First-principles data

| formula | symmetry | system | functional | remark | density of states within about 0.2 eV of the Fermi level [states/eV per atom] | largest spin moment on one atom [μB] |
|---|---|---|---|---|---|---|
| Nb3ReSe8 | Cm | sheet, 2 layers | mBEEF | doubtful: a missing or small moment may come from starting with too little spin, or none | 0.554 | 0.000 |